[r²SCAN] Lu3Si5H (P-62m): electrical resistivity due to phonon scattering at 300 K in the direction of highest conductivity, calculated with r²SCAN = 26.44 μΩ-cm, r2SCAN electrical resistivity anisotropy ratio (max/min) = 1.49, phonon-limited resistivity at 77 K from the Ziman formula (r2SCAN) = 3.81 μΩ-cm, phonon-limited TCR at 300 K = 0.39 % per K, Drude relaxation time at 300 K (r2SCAN) = 19.7 fs, intraband plasma energy at the r2SCAN level = 2.90 eV
[r²SCAN] inverse perovskite Lu3InN: electrical resistivity due to phonon scattering at 300 K in the direction of highest conductivity, calculated with r²SCAN = 22.89 μΩ-cm, r2SCAN electrical resistivity anisotropy ratio (max/min) = 1, phonon-limited resistivity at 77 K from the Ziman formula (r2SCAN) = 3.73 μΩ-cm, temperature coefficient of the phonon-limited resistivity at 300 K in r2SCAN = 0.38 % per K, Drude relaxation time at 300 K = 18.7 fs, intraband plasma energy at the r2SCAN level = 3.38 eV
[r²SCAN] La3Mg2Be2Si4 (Pmmm): electrical resistivity due to phonon scattering at 300 K in the direction of highest conductivity, calculated with r²SCAN = 41.32 μΩ-cm, r2SCAN electrical resistivity anisotropy ratio (max/min) = 1.61, phonon-limited resistivity at 77 K from the Ziman formula (r2SCAN) = 5.38 μΩ-cm, phonon-limited TCR at 300 K = 0.40 % per K, Drude relaxation time at 300 K (r2SCAN) = 10.7 fs, intraband plasma energy at the r2SCAN level = 2.96 eV
[r²SCAN] NiSi2P3 (Imm2): electrical resistivity due to phonon scattering at 300 K in the direction of highest conductivity, calculated with r²SCAN = 21.98 μΩ-cm
[r²SCAN] LaIrP (I4_1md): electrical resistivity due to phonon scattering at 300 K in the direction of highest conductivity, calculated with r²SCAN = 98.49 μΩ-cm, r2SCAN electrical resistivity anisotropy ratio (max/min) = 1.02, phonon-limited resistivity at 77 K from the Ziman formula (r2SCAN) = 18.45 μΩ-cm, temperature coefficient of the phonon-limited resistivity at 300 K in r2SCAN = 0.36 % per K, Drude relaxation time at 300 K (r2SCAN) = 4.8 fs, intraband plasma energy at the r2SCAN level = 3.19 eV
[r²SCAN] YbCoSi3 (I4mm): electrical resistivity due to phonon scattering at 300 K in the direction of highest conductivity, calculated with r²SCAN = 17.22 μΩ-cm, r2SCAN electrical resistivity anisotropy ratio (max/min) = 1.04, phonon contribution to the electrical resistivity at 77 K (Ziman formula) = 1.99 μΩ-cm, temperature coefficient of the phonon-limited resistivity at 300 K in r2SCAN = 0.392 % per K, Drude relaxation time at 300 K (r2SCAN) = 22.3 fs, intraband plasma energy at the r2SCAN level = 3.52 eV
[r²SCAN] LuYCd2 (Fm-3m): electrical resistivity due to phonon scattering at 300 K in the direction of highest conductivity, calculated with r²SCAN = 22.96 μΩ-cm, r2SCAN electrical resistivity anisotropy ratio (max/min) = 1, phonon contribution to the electrical resistivity at 77 K (Ziman formula) = 4.69 μΩ-cm, temperature coefficient of the phonon-limited resistivity at 300 K in r2SCAN = 0.35 % per K, Drude relaxation time at 300 K (r2SCAN) = 10.9 fs, intraband plasma energy at the r2SCAN level = 4.42 eV
[r²SCAN] Mg2Ti2AlB10 (P6/mmm): electrical resistivity due to phonon scattering at 300 K in the direction of highest conductivity, calculated with r²SCAN = 5.03 μΩ-cm, r2SCAN electrical resistivity anisotropy ratio (max/min) = 3.6, phonon-limited resistivity at 77 K from the Ziman formula (r2SCAN) = 0.15 μΩ-cm, phonon-limited TCR at 300 K = 0.611 % per K, Drude relaxation time at 300 K (r2SCAN) = 41.7 fs, intraband plasma energy at the r2SCAN level = 4.21 eV